Computed values

According to GFN1-xTB (tight binding), Si [Pm-3m] (started as R-3m) has a DOS near EF (about ±0.4 eV) of 0.672 states/eV per atom and an energy relative to the Pm3̄m phase of -2.32 meV/atom. At the DFT-PBEsol level, orthorhombic Hf₃Zr₂MnGaSb₂ [Amm2, No. 38] (ferromagnetic (100) planes stacked antiferromagnetically) shows a DOS near EF (about ±0.4 eV) of 0.680 states/eV per atom, a max. atomic spin moment ms of 3.596 μB and an energy relative to the FM-initialized state of 96.11 meV per Mn atom. At the DFT-PBEsol level, TaHf7N4 [P3m1] (on the lattice of TaNb7N4) shows a DOS near EF (about ±0.4 eV) of 0.589 states/eV per atom. At the r2SCAN-L level, Cd3SeTe2 [P-3m1] shows a DOS near EF (about ±0.4 eV) of 0.311 states/eV per atom.